BiSb3P4S4 (space group P1) was studied in LAK (remark: doubtful: it includes the strain energy of another functional's geometry), where its energy of mixing from SbPS and BiPS in the P1 structure equals -7.860 meV/atom.